Calculated properties

compound; space group; case; method; remark; transverse orbital magnetoresistance Δρ/ρ (averaged over three axes, with field times mean free path at 100 T nm) [%]; transverse orbital magnetoresistance Δρ/ρ (averaged over three axes, with field times mean free path at 1000 T nm) [%]; longitudinal orbital magnetoresistance Δρ/ρ (averaged over three axes, with field times mean free path at 100 T nm) [%]; longitudinal orbital magnetoresistance Δρ/ρ (averaged over three axes, with field times mean free path at 1000 T nm) [%]
Y₂Ni₂Ga; Immm, #71; r2SCAN-relaxed structure, a < b < c; LAK + Boltzmann transport with a constant mean free path; not checked against measurements; 1.5; 34; 0.93; 18
CrB-type calcium monosilicide; -; r²SCAN meta-GGA geometry, axes labelled b, a, c from longest to shortest; HSE06 + Boltzmann transport with a constant mean free path; not checked against measurements; 0.68; 38; 0.26; 9.3
Zr₄NiP; P4/mcc, #124; structure optimized with r2SCAN; PBEsol + Boltzmann transport with a constant mean free path; not checked against measurements; 5.2; 110; 2.0; 24
rock-salt YBi; Fm-3m; r2SCAN structure; LAK + Boltzmann transport with a constant mean free path; "not checked against measurements; without dispersion, so weakly bound layers or chains may lie too far apart"; 1.6; 89; 0.10; 1.7
CaZn₂; Imma, #74; r2SCAN-relaxed structure, a < b < c; HSE06 + Boltzmann transport with a constant mean free path; not checked against measurements; 3.0; 57; 2.0; 27
L12 Ni3Sn; Pm-3m; r2SCAN structure; PBEsol + Boltzmann transport with a constant mean free path; not checked against measurements; 1.4; 46; 0.44; 6.8
LaAuSn; P63mc; r2SCAN structure; r²SCAN + SOC + Boltzmann transport with a constant mean free path; "not checked against measurements; its Fermi surface is small, so slight doping could change this greatly"; 2.7; 100; 0.52; 10
LuAl; Pbcm; r2SCAN structure, axes c < a < b; PBEsol + Boltzmann transport with a constant mean free path; not checked against measurements; 4.8; 96; 2.1; 24
IrPdB; Fdd2, #43; r²SCAN meta-GGA geometry, axes labelled b, a, c from longest to shortest; r²SCAN + Boltzmann transport with a constant mean free path; not checked against measurements; 1.7; 50; 0.99; 22
zirconium monoarsenide; Fm3̄m, #225; structure optimized with r2SCAN; LAK + Boltzmann transport with a constant mean free path; "not checked against measurements; the lattice has imaginary phonons at 295 K in one or more functionals"; 0.41; 12; 0.13; 2.8
tantalum tetratelluride; P4/mcc, #124; structure optimized with r2SCAN; r²SCAN + Boltzmann transport with a constant mean free path; "not checked against measurements; without dispersion, so weakly bound layers or chains may lie too far apart"; 1.4; 36; 0.76; 19
La₂Sn₅; Cmmm, #65; r2SCAN-optimized geometry with lattice parameters a < c < b; PBEsol + Boltzmann transport with a constant mean free path; not checked against measurements; 12; 190; 5.7; 51
Mo₂RuB₂; Pnnm, #58; r²SCAN meta-GGA geometry, axes labelled b, a, c from longest to shortest; r²SCAN + Boltzmann transport with a constant mean free path; not checked against measurements; 3.9; 76; 2.1; 29
PdHg; P213; r2SCAN structure; PBEsol + Boltzmann transport with a constant mean free path; not checked against measurements; 2.6; 64; 1.8; 40
Rh3Ga5; P-1; r2SCAN structure, axes a < b < c; r²SCAN + Boltzmann transport with a constant mean free path; not checked against measurements; 2.4; 73; 0.87; 18
YPd2Al; P63/mmc; r2SCAN structure; HSE06 + Boltzmann transport with a constant mean free path; not checked against measurements; 2.3; 44; 1.2; 17